Simulation summary

Formula & Space group & Method & Remark & Formation energy [eV per atom] \\
\hline
CdZnGe2O6 & R3, #146 & DFT-PBEsol & - & -1.6 \\
Ti6Co7Al16 & Fm-3m, #225 & DFT-PBE & - & -0.5 \\
SnSi2 & P-3m1, #164 & DFT-r2SCAN & - & 0.2 \\
YScBN3 & Imm2, #44 & PET-OMat-S (machine-learned potential) & - & -0.8 \\
InGaO3 & I4/mcm & DFT-PBEsol & - & -1.6 \\
RuCu3 & P-6m2, #187 & DFT-r2SCAN & doubtful: it includes the strain energy of another functional's geometry & 0.2 \\
CdZnGe4O10 & Amm2, #38 & DFT-r2SCAN & - & -1.7 \\
MgZnO2 & Cm, #8 & DFT-PBE & - & -2.1 \\